Simulation summary

| Crystal | Space group | Case | Functional | Remark | Result |
|---|---|---|---|---|---|
| tetragonal Nb2VMo5 | I4/mmm, #139 | Ta atom occupying a Nb lattice site, 12.5% Ta-doped | r²SCAN+D3(BJ)-ATM | - | near-Fermi-level density of states (DOS, window half-width ≈ 0.4 eV) 0.595 states/eV per atom |
| trigonal HgZn3S2Se2 | P3m1, #156 | neutral Hg vacancy (next to 4 Se), supercell of 48 atoms | r2SCAN meta-GGA | - | avg. 1NN radial relaxation around the defect (+ outward, − inward) -0.355 Å; displacement d_max of the most displaced host atom 0.393 Å |
| orthorhombic SrLaAuSTe2 (0 1 0) surface | Cmcm, #63 | d_slab = 7.2 Å | HSE06 hybrid DFT | - | mean distance to the closest neighbouring atom 2.718 Å; film thickness t from the outermost nuclear positions 4.881 Å; minimum interatomic distance 2.628 Å |
| TiGa2 | - | thin film exposing the (001) face, ≈12 Å thick, Ga → In substitution at the outermost Ga sites | HSE06 hybrid DFT | - | near-Fermi-level density of states (DOS, window half-width ≈ 0.2 eV) 0.318 states/eV per atom |
| orthorhombic Ni4CuAg2 | Cmcm, #63 | - | MACE-MPA-0 (machine-learned potential) | - | transverse sound velocity vt of the polycrystalline aggregate 2.490 km/s; ΘD (elastic) 352.1 K |
| trigonal RuCu3Al6 | P3m1, #156 | Cd atom occupying an Al lattice site (site 1 of 6), 1 of 18 replaced | r2SCAN meta-GGA | - | cell length a 4.127 Å; lattice parameter c 10.19 Å; average distance from the impurity site to the 11 nearest atoms 2.808 Å; per-atom volume change ΔV/V0 1.379 % |
| Ca6Zn5Sn | Immm | (001) surface, 7.7 Å film | OFR2 | doubtful: it includes the strain energy of another functional's geometry | surface energy σ 0.76 J/m2 |
| trigonal InGeTe3 | P-31m, #162 | - | rev-vdW-DF2 | - | elastic stiffness c44 8.55 GPa; highest zone-center phonon frequency of the computed cell 270.1 cm-1; Poisson's ratio (Voigt–Reuss–Hill average) 0.269 |